First-principles data

## bismuth scandium aluminum oxide (Bi₂ScAlO₆) (R3)
HSE03 results
remark: doubtful: it includes the strain energy of another functional's geometry
formation energy referenced to the R3c phases of BiAlO₃ and BiScO₃: 12.28 meV/atom